r2SCAN+rVV10 gives one N2 molecule in a-MgSiO3 (at one cell's bottleneck, centred 1.22 Å from the nearest atom of the undisturbed glass, closest contact N to Mg 2.15 Å) (remark: not checked against measurements; a learned potential made the glass; bonds of the glass change; counted from a lower form of the glass) a permeation energy barrier ΔE_perm (top of the easiest pathway through the glass, with the free gas as zero) of 2.90 eV, a diffusion energy barrier ΔE_diff (top of the easiest pathway through the glass, with the lowest-energy site as zero) of 3.18 eV and a ΔE_ZPE for the barrier to permeation of 0.08 eV.
r2SCAN on r2SCAN+rVV10 geometries gives one Ne atom in a-Ga2O3 (remark: not checked against measurements; a learned potential made the glass; in some cells the barrier is only a lower bound for its path, or one of the path's saddles is unconfirmed, so the barrier may be too low, or a lower path may be missing) an overall permeation barrier along the optimal minimum-energy path (MEP) through the glass, referenced to the isolated gas species (5-cell median) of 2.44 eV and a median diffusion activation energy E_D (5 cells, maximum along the most favourable pathway through the glass, measured from the most stable site) of 2.31 eV.
r2SCAN on r2SCAN+rVV10 geometries predicts that one He atom in amorphous Ta3N5 (at one cell's bottleneck, in a ring of 4 Ta and 4 N atoms, centred 1.84 Å from the nearest atom of the undisturbed glass, closest contact He to N 2.04 Å) (remark: not checked against measurements; a learned potential made the glass; bonds of the glass change) has a permeation energy barrier ΔE_perm (top of the easiest pathway through the glass, with the free gas as zero) of 1.97 eV and a diffusion energy barrier ΔE_diff (top of the easiest pathway through the glass, with the lowest-energy site as zero) of 1.64 eV.
rev-vdW-DF2 on r2SCAN+rVV10 geometries gives one He atom in a-SnO2 (at one cell's bottleneck, in a ring of 5 Sn and 5 O atoms, centred 1.44 Å from the nearest atom of the undisturbed glass, closest contact He to O 1.98 Å) (remark: not checked against measurements; a learned potential made the glass) a permeation energy barrier ΔE_perm (top of the easiest pathway through the glass, with the free gas as zero) of 1.64 eV and a diffusion energy barrier ΔE_diff (top of the easiest pathway through the glass, with the lowest-energy site as zero) of 1.65 eV.
rev-vdW-DF2 on r2SCAN+rVV10 geometries gives one N2 molecule in amorphous GeS2 (remark: not checked against measurements; a learned potential made the glass; in some cells the top is approximate, as no saddle converged, or one of the path's saddles is unconfirmed, so the barrier may be too low, or the energy may include a settling of the glass) an overall permeation barrier along the optimal minimum-energy path (MEP) through the glass, referenced to the isolated gas species (5-cell median) of 0.49 eV and a median diffusion activation energy E_D (5 cells, maximum along the most favourable pathway through the glass, measured from the most stable site) of 0.67 eV.
r2SCAN on r2SCAN+rVV10 geometries gives one H2O molecule in amorphous GeSe2 (at one cell's bottleneck, centred 2.38 Å from the nearest atom of the undisturbed glass, closest contact H to Se 2.55 Å) (remark: not checked against measurements; a learned potential made the glass) a permeation energy barrier ΔE_perm (top of the easiest pathway through the glass, with the free gas as zero) of 0.21 eV and a diffusion energy barrier ΔE_diff (top of the easiest pathway through the glass, with the lowest-energy site as zero) of 0.58 eV.
r2SCAN on r2SCAN+rVV10 geometries gives one CO molecule in Si40C44H60 model of a-SiC:H at 42 at% H (at one cell's bottleneck, in a ring of 9 Si and 9 C atoms, centred 1.61 Å from the nearest atom of the undisturbed glass, closest contact C to H 1.85 Å) (remark: not checked against measurements; the glass is a bond-switching model; for the intact gas, which may also react with the glass) a permeation energy barrier ΔE_perm (top of the easiest pathway through the glass, with the free gas as zero) of 2.00 eV and a diffusion energy barrier ΔE_diff (top of the easiest pathway through the glass, with the lowest-energy site as zero) of 2.10 eV.
r2SCAN on r2SCAN+rVV10 geometries gives one He atom in a-GeSe (at one cell's bottleneck, centred 2.5 Å from the nearest atom of the undisturbed glass, closest contact He to Se 2.78 Å) (remark: not checked against measurements; a learned potential made the glass) a permeation energy barrier ΔE_perm (top of the easiest pathway through the glass, with the free gas as zero) of 0.34 eV and a diffusion energy barrier ΔE_diff (top of the easiest pathway through the glass, with the lowest-energy site as zero) of 0.33 eV.
r2SCAN+rVV10 predicts that one N2 molecule in amorphous HfAl2O5 (at one cell's bottleneck, in a ring of 4 Al, 2 Hf and 6 O atoms, centred 1.58 Å from the nearest atom of the undisturbed glass, closest contact N to O 2.06 Å) (remark: not checked against measurements; a learned potential made the glass; bonds of the glass change; for the intact gas, which may also react with the glass; the gas is partly an ion, which semilocal DFT favours; one of the path's saddles is unconfirmed, so the barrier may be too low; a lower path may be missing) has a permeation energy barrier ΔE_perm (top of the easiest pathway through the glass, with the free gas as zero) of 5.50 eV, a diffusion energy barrier ΔE_diff (top of the easiest pathway through the glass, with the lowest-energy site as zero) of 3.72 eV and a ΔE_ZPE for the barrier to permeation of 0.08 eV.
rev-vdW-DF2 on r2SCAN+rVV10 geometries gives one triplet O2 molecule in a-Sc2O3 (at one cell's bottleneck, centred 1.96 Å from the nearest atom of the undisturbed glass, closest contact O to O 2.02 Å) (remark: not checked against measurements; a learned potential made the glass; bonds of the glass change; the search can miss sites where the gas takes an electron or reacts; for the intact gas, which may also react with the glass; the gas is partly an ion, which semilocal DFT favours; some of the gas's spin passes to the glass; a lower path may be missing) a permeation energy barrier ΔE_perm (top of the easiest pathway through the glass, with the free gas as zero) of 4.06 eV and a diffusion energy barrier ΔE_diff (top of the easiest pathway through the glass, with the lowest-energy site as zero) of 2.73 eV.
PBE0-D3(BJ) on r2SCAN+rVV10 geometries gives one He atom in a-Na2Si2O5 (at one cell's bottleneck, in a ring of 4 Na, 1 Si and 5 O atoms, centred 1.21 Å from the nearest atom of the undisturbed glass, closest contact He to Na 1.92 Å) (remark: not checked against measurements; a learned potential made the glass; bonds of the glass change) a permeation energy barrier ΔE_perm (top of the easiest pathway through the glass, with the free gas as zero) of 0.57 eV and a diffusion energy barrier ΔE_diff (top of the easiest pathway through the glass, with the lowest-energy site as zero) of 0.61 eV.
r2SCAN+rVV10 predicts that one NO molecule in amorphous organosilicate dielectric (SiCOH) containing one -CH3 group per silicon atom (simulated as Si22C22O33H66) (at one cell's bottleneck, centred 1.91 Å from the nearest atom of the undisturbed glass, closest contact O to H 2.50 Å) (remark: not checked against measurements; the glass is a bond-switching model; the search can miss sites where the gas takes an electron or reacts; the top is approximate, as no saddle converged) has a permeation energy barrier ΔE_perm (top of the easiest pathway through the glass, with the free gas as zero) of -0.02 eV, a diffusion energy barrier ΔE_diff (top of the easiest pathway through the glass, with the lowest-energy site as zero) of 0.25 eV and a ΔE_ZPE for the barrier to permeation of 0.03 eV.
r2SCAN on r2SCAN+rVV10 geometries gives one H2 molecule in a-Zr2Al2O7 (at one cell's bottleneck, in a ring of 3 Al, 1 Zr and 4 O atoms, centred 1.64 Å from the nearest atom of the undisturbed glass, closest contact H to O 1.76 Å) (remark: not checked against measurements; a learned potential made the glass; for the intact gas, which may also react with the glass; a lower path may be missing) a permeation energy barrier ΔE_perm (top of the easiest pathway through the glass, with the free gas as zero) of 2.34 eV and a diffusion energy barrier ΔE_diff (top of the easiest pathway through the glass, with the lowest-energy site as zero) of 2.10 eV.
PBE0-D3(BJ) on r2SCAN+rVV10 geometries gives one H2O molecule in a-ZrSiO4 (at one cell's bottleneck, in a ring of 1 Zr, 6 Si and 7 O atoms, centred 1.88 Å from the nearest atom of the undisturbed glass, closest contact H to O 1.92 Å) (remark: not checked against measurements; a learned potential made the glass; for the intact gas, which may also react with the glass; a lower path may be missing) a permeation energy barrier ΔE_perm (top of the easiest pathway through the glass, with the free gas as zero) of 0.71 eV and a diffusion energy barrier ΔE_diff (top of the easiest pathway through the glass, with the lowest-energy site as zero) of 1.67 eV.
r2SCAN+rVV10 predicts that one H2O molecule in a-ZnSnO3 (at one cell's bottleneck, in a ring of 3 Sn, 2 Zn and 5 O atoms, centred 1.67 Å from the nearest atom of the undisturbed glass, closest contact H to O 1.27 Å) (remark: not checked against measurements; a learned potential made the glass; bonds of the glass change; for the intact gas, which may also react with the glass) has a permeation energy barrier ΔE_perm (top of the easiest pathway through the glass, with the free gas as zero) of 2.55 eV and a ΔE_ZPE for the barrier to permeation of 0.08 eV.
r2SCAN on r2SCAN+rVV10 geometries predicts that one NO molecule in a-SiO2 (normal density, bond-switching model) (at one cell's bottleneck, in a ring of 9 Si and 9 O atoms, centred 2.1 Å from the nearest atom of the undisturbed glass, closest contact N to O 2.42 Å) (remark: not checked against measurements; the glass is a bond-switching model; the search can miss sites where the gas takes an electron or reacts) has a permeation energy barrier ΔE_perm (top of the easiest pathway through the glass, with the free gas as zero) of 0.89 eV and a diffusion energy barrier ΔE_diff (top of the easiest pathway through the glass, with the lowest-energy site as zero) of 1.00 eV.